DFT results

Calculations on a surface Mo atom (bonded to 10 Mo, and to Cl of the adsorbate; level with the adsorbate-free surface's top heavy atom; one of 6 alike) beside reacted Cl2 (split into 2 × Cl (on Mo)) on bare Mo(110) surface (coverage 0.89 per nm²) with r2SCAN on r2SCAN+rVV10 geometries (remark: other products may be lower) yield a ground-state Bader charge of Mo of 0.11 e, a Bader charge of Mo with the core hole (hole charge included) of -0.30 e and a range of initial-state Mo 3d5/2 core-level shifts among like atoms (max − min) of 0.06 eV.